monoclinic zirconium dioxide, diffusion of oxygen-site fluorine via oxygen vacancies, path: the lowest for long-range travel within one plane, charge +1
functional: DD-r2SCAN
remark: a rival form or path lies close; not checked against measurements
lowest principal component of the activation elastic dipole tensor, transition state minus the orientation average of the ground state (positive if the crystal expands): -6.9 eV
ΔP2 (ΔP1 ≤ ΔP2 ≤ ΔP3), principal values of the saddle-point elastic dipole minus the orientation-averaged ground-state dipole, positive = expansive: -0.7 eV
largest eigenvalue of ΔPij = Pij(saddle) − ⟨Pij(ground state)⟩ averaged over orientations (positive for lattice expansion): 4.6 eV